Computed values

| compound | space group | case | functional | mean IS (vs. metallic Ir) [mm/s] |
|---|---|---|---|---|
| Ca₂Ir₃PtGe₄ | P-4m2 | iridium-193 Mössbauer spectra | r2SCAN | 0.40 |